Calculated properties

compound, space group, case, method, remark, formation energy from the elements [eV atom⁻¹], expt.
Ni2GaSnAl, "P21/m, No. 11", -, LDA, doubtful: it includes the strain energy of another functional's geometry, -0.4, -
Ca4Bi2O, I4/mmm, -, mBEEF, -, -1.6, -
Ba6AlBiSb, P-6, -, vdW-DF, doubtful: it includes the strain energy of another functional's geometry, -0.7, -
K2NiBr4, "I4/mmm, No. 139", -, LDA, doubtful, -1.4, -
Ba2OHI, "P-1, No. 2", "P-1-ordered, unlike-pair fraction 57%", MACE-MPA-0 (machine-learned potential), -, -1.9, -
zinc orthotitanate, "P4122, No. 91", -, N12, doubtful: it includes the strain energy of another functional's geometry, -2.1, "formation enthalpy = -2.4427 eV/atom (tetragonal, 298 K)"
Ta3NbN5, "Cm, No. 8", -, vdW-DF-cx, doubtful: it includes the strain energy of another functional's geometry, -1.5, -
C3H6S, "P21/c, No. 14", -, LDA, doubtful: it includes the strain energy of another functional's geometry, -0.1, -